Within r2SCAN+rVV10, R-3m KSmS2(10-14) on F-43m GaSb(110) is found to have an ideal work of separation (W_sep) of 0.39 J/m2, a minimum atom–atom distance between film and substrate of 2.46 Å and a dipole potential step across the interface of -1.19 eV.

LaMg(100) on InNbO4(110) was studied in r2SCAN+rVV10 (remark: this method failed a lab check: work of separation), where its ideal work of separation (W_sep) equals 3.04 J/m2.